Task: estimate the B2GP-PLYP-D3(BJ)//ωB97X-D3(BJ) result for gaseous HfHCl (name: chlorohydridohafnium) (remark: not checked against measurements).
Answer: VIE 7.55 eV, adiabatic ionization energy 7.13 eV, electron affinity (adiabatic) 1.01 eV and negative-ion vertical detachment energy 1.18 eV

Q: What does HSE give for Li hopping between interstitial positions in α-Al2O3 (path: the lowest for long-range travel within one plane, charge +1) (remark: a rival form or path lies close; not checked against measurements)?
A: The lowest eigenvalue of the saddle-point elastic dipole tensor relative to the orientation-averaged ground state (positive for lattice expansion) is 5.7 eV, the intermediate principal component of the activation elastic dipole, saddle point minus orientation-averaged ground state (positive if it expands the crystal) is 9.3 eV and the max. principal value of the migration dipole tensor, transition state minus orientational average of the ground state (> 0 for expansion) is 15.3 eV.

Q: What does r2SCAN+rVV10 give for the etch step (*N)2(*NH)SiF + HF(g) → (*N)2SiF2···*NH2 (HF adding across the Si-N back bond (to *NH), with a neighbouring group of the surface as the proton's relay) on (0001) surface of β-Si3N4 terminated by OH (6.0 nm⁻²) and NH (6.0 nm⁻²) (1.50 nm² surface cell) (remark: the surface is metastable, as it has a lower form)?
A: The Δμ_⊥ per cell (initial surface → adsorbed products, outward positive) is 0.31 e Å.

Q: What does LC-ωPBE give for an As dangling bond (backed by one As, one Ga and one In) near the interface of Al2O3 on As-terminated In0.5Ga0.5As(001) (1.4 Å into the In0.5Ga0.5As from interface 2, the lower As-terminated (001) face of In0.5Ga0.5As against Al2O3, total charge 0, reaction: among the atoms of As• + HCl, a step that breaks As-H and forms As-H) (remark: one path at one site in one model; the dangling bond's spin starts on another atom; not checked against measurements)?
A: The energy of the initial state with respect to the neutral dangling bond plus free HCl is -1.05 eV, the FS energy referenced to the separated reactants, neutral dangling bond and gas-phase HCl is -1.06 eV and the asymptotic reaction energy (separated reactants to separated products) is 1.94 eV.

Q: What does PBEsol + transition-state theory with r2SCAN vibrations give for complex of one La atom on an Si site and one Si vacancy in LaSi2 [I41/amd] (remark: the same calculation in r2SCAN missed its lab check on diffusion in compounds)?
A: The lg D of the migrating defect in the [001] direction (c axis), D in cm² s⁻¹, 300 °C is -23.0.

Task: estimate the LAK on r2SCAN geometries result for an In atom (neighbours O at 2.05, 2.09, 2.14, 2.15 and 2.28 Å; nearest metal Zn at 2.83 Å; 4.32 Å from the defect) at an O vacancy (charge +1; the missing O was bonded to 1 In, 1 Ga and 1 Zn; nearest metals In at 2.0 Å, Zn at 2.0 Å, Ga at 2.6 Å, Ga at 3.2 Å and In at 3.8 Å) in non-crystalline InGaZnO4 formed by cooling at 3 kelvin per picosecond (remark: not checked against measurements; a learned potential made the glass; it may ionize in a larger cell; the isotropic part lacks core polarization; this form is never the stable one in HSE06).
Answer: isotropic part of the ¹¹⁵In hyperfine tensor 94.0 MHz, A_min(¹¹⁵In) (hyperfine principal value of smallest magnitude) 92.0 MHz, ¹¹⁵In hyperfine coupling tensor principal component (intermediate in magnitude) 92.0 MHz and ¹¹⁵In hyperfine interaction along the principal axis of strongest coupling 98.0 MHz

Q: What does r2SCAN-D4/SMD//B3LYP-D4 give for the aqueous cleavage of the Si-Cl bond of Si(OSiH3)2(OH)-Cl (a cluster model of SiO2 with leftover Cl) by acid hydrolysis with H3O⁺ (3 further explicit waters, etchant at 1 mol/L, associative path) (remark: this method missed its lab check; probably too high, as the hydronium must stay beside the bond)?
A: The Gibbs energy change ΔG for forming the prereaction complex from the separated reactants at 25 °C is 32.0 kJ mol⁻¹, the Gibbs free energy of the first transition state (Si-O bond formation) relative to the separated reactants at 25 °C is 65.8 kJ mol⁻¹, the Gibbs free energy of the intermediate (adduct) relative to the separated reactants at 25 °C is 56.9 kJ mol⁻¹, the Gibbs free energy of TS2 (Si–Cl bond cleavage with H transfer) relative to the separated reactants at 25 °C is 64.5 kJ mol⁻¹ and the Gibbs free energy of the product complex relative to the separated reactants at 25 °C is 22.2 kJ mol⁻¹.

Q: What does transition-state theory on ωB97M-V//r2SCAN+rVV10 give for the reaction Si-H* + InMe3 → Si-InMe2* + CH4 (ligand exchange on a hydrogen-ended surface) on H-passivated Si(100)-(2×1), each dimer atom bonded to one H (1.18 nm² surface cell) (remark: not checked against measurements)?
A: The log10(rate/s⁻¹) per free site from the gas at 1 Torr, 100 °C is -12.0, the log10(rate/s⁻¹) per free site from the gas at 1 Torr, 200 °C is -9.4, the log10(rate/s⁻¹) per free site from the gas at 1 Torr, 300 °C is -7.7, the log10(rate/s⁻¹) per free site from the gas at 1 Torr, 400 °C is -6.5, the log10 of the surface reaction rate constant in s⁻¹, starting from the adsorbed state, at 100 °C is -5.9 and the log10 of the surface reaction rate constant in s⁻¹, starting from the adsorbed state, at 200 °C is -2.1.

Task: estimate the r²SCAN result for La3Pd4Zn4 [Immm] (r2SCAN-relaxed structure, a < b < c).
Answer: average Fermi velocity 4.91 ×10⁵ m/s

Task: estimate the ωB97M-V/C-PCM//B3LYP-D4 result for aqueous Si-N acid hydrolysis of Si(NH2)2F-NHSiH3 (SiN cluster model) with H3O⁺ (no further explicit waters, etchant at 1 mol/L, associative path) (remark: this method missed its lab check; the change with temperature is unreliable; probably overstates the barrier, as another protonated group would leave first; a lower path may exist; with so few waters the separated reactants lie too high, so the etchant seems too reactive; ωB97M-V's Si-N barriers are far below those from measured etch rates).
Answer: log₁₀(k_TST/s⁻¹) per bond (80 °C, [etchant] = 1 M) -6.4 and log₁₀(k_TST/s⁻¹) per bond (160 °C, [etchant] = 1 M) -2.8

Q: What does r2SCAN+rVV10 give for the reaction SiH2Cl2(g) → SiHCl2* + H* (dissociative adsorption) at the two atoms of one dimer (bare Si and bare Si) on clean Si(001)-(2×1) with a single subsurface C dopant atom just under the site (2.36 nm² surface cell)?
A: The zero-point energy correction to the activation energy from the adsorbed state is -0.01 eV, the ZPE(TS) − ZPE(separated reactants) is -0.01 eV, the change in the pre-reaction adsorption energy on including ZPE is 0.00 eV and the change in zero-point energy from the separated reactants to the product is 0.03 eV.

Q: What does LAK on r2SCAN geometries give for a Zn atom (neighbours O at 1.93, 1.98, 2.07 and 2.09 Å; H at 1.83 Å; nearest metal Ga at 2.84 Å; 1.83 Å from the defect) at interstitial H (charge 0; as H on metal; nearest metals Zn at 1.8 Å, Zn at 1.8 Å, Ga at 2.9 Å, Ga at 2.9 Å and Zn at 3.2 Å) in non-crystalline In–Ga–Zn oxide with [In]:[Ga]:[Zn] = 1:3:6 (remark: a learned potential made the glass; the structure isn't a minimum in HSE06; this form is never the stable one in HSE06)?
A: The l = 0 component of the spin population in the atom's PAW augmentation sphere is -0.010 electrons, the l = 1 projected spin population in the atom's PAW augmentation sphere is -0.003 electrons and the l = 2 spin population in the atom's PAW augmentation sphere is 0.047 electrons.

Q: What does harmonic transition-state theory on r2SCAN+rVV10//rev-vdW-DF2 give for the reaction Rh(acac)(CO)2* + O* → Rh(CH3C(O)CHC(CH2)O)(CO)2* + OH* on Rh(211) (acac: acetylacetonate) (remark: the same calculation in rev-vdW-DF2 missed its lab check on barriers; the slab's lower magnetic state isn't used)?
A: The log10 of the forward rate constant in site⁻¹ s⁻¹ at 200 °C and unit coverages is -0.6, the log10 of the forward rate constant in site⁻¹ s⁻¹ at 300 °C and unit coverages is 1.7, the log10 of the forward rate constant in site⁻¹ s⁻¹ at 400 °C and unit coverages is 3.3 and the log10 k_b (s⁻¹ per site, unit coverages) at 300 °C is -2.4.

Task: estimate the r²SCAN result for Ag on Zr's site in rock-salt ZrN [Fm-3m] (remark: not checked against measurements).
Answer: Ω_rel 2.5 Å³, dE_f/dε for biaxial strain in the (001) plane, tension positive -64 meV/% and dE_f/dε (uniaxial stress ∥ [100], tensile ε > 0) -27 meV/%

Task: estimate the ωB97X-D3(BJ) result for gaseous WI2 (name: tungsten diiodide).
Answer: W Hirshfeld charge 0.25 e, partial charge per I atom (Hirshfeld) -0.13 e, Hirshfeld N_α − N_β for the W atom 3.73 and Hirshfeld spin population per I atom 0.13

Q: What does rev-vdW-DF2//r2SCAN+rVV10 give for a neutral Zn atom on Ga's site in H-covered GaN(0001)-(2×2) surface with N adatoms (1.05 nm² surface cell) (remark: r2SCAN+rVV10 missed its lab check; the polar slab has an unscreened field)?
A: The segregation energy from the fifth atomic layer to the top atomic layer (a covered site) (negative if favourable) is 0.30 eV and the energy change on moving the solute from the fifth to the third atomic layer (negative if favourable) is -0.41 eV.

Task: estimate the RPBE result for Fe substituting for Al (Fe_Al) in B2 NiAl (remark: not checked against measurements).
Answer: principal value of the isotropic elastic dipole tensor, P (positive = expansive) -0.7 eV

Task: estimate the r²SCAN result for a magnesium divacancy (V_Mg–V_Mg) in MgO (ground-state structure at each charge state q) (remark: the supercell may bias an open shell's anisotropy; not checked against measurements).
Answer: lower bound over defect orientations of the formation energy change per unit tensile biaxial strain in the (001) plane, charge -2, Fermi level at VBM -90 meV/%, biaxial strain coefficient of the defect formation energy ((001) plane, tensile positive), highest value over all orientations, charge state -2, Fermi energy at the valence-band edge -82 meV/%, minimum ∂E_form/∂ε over orientations, uniaxial tension along [110] with lateral relaxation, charge state -2, Fermi level at E_v -87 meV/% and strain coefficient of the formation energy (tension positive) for uniaxial loading along [110] with free lateral relaxation, most positive over orientations, charge -2, Fermi level at E_V 1 meV/%

Q: What does r2SCAN-D4//PBE0-D3(BJ) give for the gas-phase reaction ReO3(OEt) → ReO3 + OEt (remark: not checked against measurements)?
A: The bond strength as the dissociation enthalpy at T = 298 K is 403.6 kJ mol⁻¹.

Q: What does HSE06 on r2SCAN+rVV10 geometries give for monolayer PtSe2 on a polar monolayer of CuInP2Se6 (√3×√3 on 1×1 cells, rotated by 30°, the polar layer strained to fit, the polar layer's dipole towards PtSe2, which lies on its side with the Cu) (remark: not checked against measurements)?
A: The valence band offset (VBO) of PtSe2 measured upward from the polar layer's valence band edge is 0.131 eV, the valence band edge E_v of PtSe2 referenced to the vacuum level beneath the polar layer is -6.277 eV, the CBO (PtSe2 CBM minus polar-layer CBM) is -0.115 eV and the PtSe2 conduction band edge position versus the vacuum level outside the polar layer's bottom surface is -4.341 eV.

Task: estimate the optB88-vdW//rev-vdW-DF2 result for the decomposition of surface-bound SiH2F2 to surface-bound SiH2F and fluorine adatom on Mo(321) (remark: the same calculation in rev-vdW-DF2 missed its lab check; it probably has a faster way to split; further bonds break past the saddle).
Answer: activation energy from the adsorbed reactant 0.38 eV and saddle-point energy with respect to the gaseous reactant -1.53 eV

Q: What does LDA give for a 5-layer stack of MoS2 in AbA CaC AbA CaC AcA stacking (anion positions in capital letters, lowest atomic plane first) (remark: not checked against measurements)?
A: The Δz between the facing atomic planes of layers 1 and 2 (bottom layer = 1) is 2.896 angstrom, the Δz between the facing atomic planes of layers 2 and 3 (bottom layer = 1) is 2.898 angstrom, the Δz between the facing atomic planes of layers 3 and 4 (bottom layer = 1) is 2.898 angstrom and the Δz between the facing atomic planes of layers 4 and 5 (bottom layer = 1) is 2.926 angstrom.

Task: estimate the ωB97X-D3(BJ) result for the gas-phase oxidative addition Ru(CO)4 + Si2H6 → Ru(SiH3)2(CO)4.
Answer: entropy of reaction at 298 K and 1 bar -173.2 J/(mol K) and ΣZPE(products) − ΣZPE(reactants) 11.0 kJ mol⁻¹

Task: estimate the RPBE//rev-vdW-DF2 result for the decomposition of adsorbed SiI3N(C(CH3)(NCH(CH3)2))(CH(CH3)2) to adsorbed N,N'-diisopropylacetamidinate and adsorbed SiI3 on the silicon-terminated (111) surface of NiSi2 (iPr-amd: N,N'-diisopropylacetamidinate).
Answer: saddle-point energy with respect to the gaseous reactant 2.72 eV

Task: estimate the r2SCAN+rVV10 result for a (0001)-cut slab of B4 (wurtzite, P63mc) ZnO with 4 cationic layers and vacuum on both sides (2×2 cell, with 1 × (O²⁻ added on the positive face and O²⁻ taken off on the negative face) per 36 Å² cell) (remark: not checked against measurements).
Answer: surface stress along the 6.46 Å cell edge (tensile positive) 0.20 N/m, surface stress component perpendicular to the 6.46 Å axis (positive in tension) 0.21 N/m and unsigned shear surface stress along the cell's 6.46 Å side 0.01 N/m

Task: estimate the ωB97M-V//ωB97X-D3(BJ) result for gaseous InOI (name: iodooxoindium) (remark: not checked against measurements).
Answer: VIE 9.10 eV, adiabatic IP (cation undergoes rearrangement) 7.73 eV and electron affinity (adiabatic) 2.16 eV

Task: estimate the r²SCAN result for InGaZnO4:H (R3m) at a doping concentration of 7.7×10²⁰ cm⁻³ (1.56% of O replaced) (crystal with Ga and Zn in separate layers, periodic array of neutral dopants, site beside 1 Ga and 3 Zn, at the undoped r2SCAN lattice, no spin-orbit coupling) (remark: not checked against measurements).
Answer: electron Fermi energy (E_F − E_c) with the donors replaced by host atoms and their electrons compensated by jellium 1.003 eV

Q: What does optB88-vdW//rev-vdW-DF2 give for cyclic CH(O)CHCHCHCH adsorbed on the Ru(10-15) surface (remark: the same calculation in rev-vdW-DF2 missed its lab check)?
A: The formation energy taking H2O(g), CH4(g) and H2(g) as reference states is 3.99 eV.

Task: estimate the RPBE ΔSCF on r2SCAN+rVV10 geometries result for a Br atom (bonded to 3 Cu of the surface) of reacted BBr3 (split into BBr2 (on Cu) and Br (on Cu)) on bare Cu(111) (coverage 1.14 per nm²) (remark: its lab check passed, but had no case like this; other products may be lower).
Answer: Br 3d5/2 binding energy (referenced to the Fermi level, calibrated to one measured line) 68.78 eV

Task: estimate the HSE06 on r2SCAN+rVV10 geometries result for polar orthorhombic (Pca21) ZrO2 with Y on 6.25% of the cation sites, compensating vacancies on 1.56% of the O sites and uncompensated vacancies on 1.56% of the O sites (stress-free, one quasi-random Zr30Y2O62 cell, uniform polarization reversal with oxygen crossing the cation planes, through Pbcm).
Answer: computed bandgap energy (at the transition state) 1.62 eV

Task: estimate the PBE0-D3(BJ)//ωB97X-D3(BJ) result for the gas-phase ion-pair formation e⁻ + SO2F → SO2⁺ + F⁻ + e⁻ (remark: not checked against measurements).
Answer: thermodynamic threshold energy at 0 K 10.98 eV

Task: estimate the r2SCAN-D4//ωB97X-D3(BJ) result for the gas-phase ion-pair formation e⁻ + SiCl2(OEt) → SiCl(OEt)⁺ + Cl⁻ + e⁻ (remark: not checked against measurements).
Answer: thermodynamic threshold energy at 0 K 8.12 eV